Simulation summary

compound & space group & case & functional & remark & result \\
\hline
inverse spinel MgGa2O4 & Imma & interstitial P & DFT-r2SCAN & may include the filling of a band, with the framework broken & P binding energy (one added atom) -6.13 eV \\
V4MoMn & P4/mmm & - & DFT-r2SCAN & - & V/N 13 Å³/atom \\
Sr2Ca4N3Cl3 & P-3m1 & - & DFT-r2SCAN & - & ΔE_f -1.8 eV/atom \\
Rb4MgCl6 & R-3c & - & r²SCAN+rVV10 & - & density 2.89 g/cm³; formation energy with respect to competing phases 0 meV/atom; cohesive energy E_c 3.48 eV/atom \\